DFT results

crystal & system & method & remark & Bader charge of the reacting Ni atom at the transition state [e] & Bader charge of the reacting O atom at the transition state [e] & Bader charge of the reacting S atom at the transition state [e] & Bader charge of the reacting F atom at the transition state [e] \\
\hline
(100)-oriented NiO with a clean surface & etch step SF6(g) → 2 F (each on 1 Ni) + SF4 (on 1 Ni), where the SF4 is held only through its F, with no bond from its S to the surface (SF6 breaking its S-F bond), 1.38 nm² cell & r²SCAN+rVV10 & a structure isn't fully relaxed; no Hubbard U & 1.31 & -1.19 & 3.25 & -0.59 \\